1. W_Ge-doped rutile-type GeO2 (P42/mnm) at 2.08% Ge-site occupancy (7.5×10^20 cm^-3), neutral dopant superlattice, lattice fixed at the undoped r2SCAN value, D2h site, without SOC: r²SCAN (remark: not checked against measurements; another form is close in energy, and other methods may prefer it; dopant states pin the Fermi level, so the carrier count is an estimate) Fermi energy measured from the bottom of the conduction band 0.238 eV
2. gaseous SnHMe, name: hydrido(methyl)tin: binary-encounter-Bethe (BEB) theory on G0W0 levels//ωB97X-D3(BJ) (remark: not checked against measurements) total electron-impact ionization cross section at 10 eV 0.482 Å², total electron-impact ionization cross section at 12 eV 1.34 Å², total electron-impact ionization cross section at 15 eV 2.61 Å², total electron-impact ionization cross section at 20 eV 4.84 Å², total electron-impact ionization cross section at 30 eV 7.35 Å², total electron-impact ionization cross section at 50 eV 8.69 Å²
3. aqueous conversion of [Hg(C2H3O2)2(H2O)4] (octahedral, singlet, ligand bound by 2 carboxyl O) to [Hg(C2H3O2)2(H2O)3] (square pyramidal, singlet, ligand bound by 2 carboxyl O), balanced by liquid water; ligand, in any protonation state: acetate: ωB97M-V/SMD//B3LYP-D4 with 12 explicit outer waters and a learned potential's vibrations (remark: not checked against measurements; unsure by about 10 kJ/mol) ΔG°(25 °C) 3.0 kJ/mol
4. beta-Si3N4, P–vacancy complex (P_Si–V_N), N site type: 3 × Si at mean 1.74 Å, spin polarization 1 μB at q = -1 and 0 μB at q = -2: HISS + one-dimensional multiphonon theory with HSE06 coupling (remark: one charge is never the lowest (negative U); the carrier changes its orbital on the way; such values missed their lab check badly, and real capture can be far faster) direct MPE electron capture cross section at 300 K (initial charge -1) 7.8e-17 cm²
5. hafnon (HfSiO4), Al–La complex (Al_Si–La_Hf), charge -1, spin 1/2, about C1 symmetry, nucleus: Si with 4 O at 1.62 to 1.64 Å, 2.95 Å from the atom with the most spin: r²SCAN on HSE06 geometries (remark: the isotropic part lacks core polarization) ²⁹Si Fermi contact term 7.18 MHz, b(²⁹Si) (A∥ = a + 2b) -0.46 MHz
6. densified glassy SiO2, reaction Si-O + NH3 → Si-NH2 + H-O of one molecule with one Si-O bond, for one representative 1.62 Å Si–O bond, attacked Si coordinated by 4 O, leaving O by 2 Si, Si–O–Si angle 137°: r²SCAN+rVV10 (remark: the glass is a bond-switching model; other bonds change too; the attacked bond doesn't fully break) zero-point contribution to the energy of reaction (referenced to the isolated molecule and pristine glass) 0.14 eV
7. Cl on O's site in amorphous In-Ga-Zn oxide (In:Ga:Zn = 1:1:4): r²SCAN (remark: a learned potential made the glass; not checked against measurements; a lower hop is often missed; one hop doesn't show how mobile it is) SD of the lowest hop barrier over sites, Cl hopping at charge +1 0.43 eV
8. baddeleyite (ZrO2), Zr-site Ir, charge +1, spin 1, about C1 symmetry, nucleus: O with 1 Ir at 2.05 Å and 3 Zr at 2.22 to 2.52 Å, 2.05 Å from the atom with the most spin: HSE (remark: the ground state is unsure) smallest-magnitude principal value of the ¹⁷O hyperfine tensor 1.65 MHz, ¹⁷O principal hyperfine coupling constant (middle by magnitude) 3.28 MHz, ¹⁷O principal hyperfine coupling constant (largest in magnitude) -15.3 MHz, core correction A1c to the ¹⁷O Fermi-contact hyperfine coupling 3.95 MHz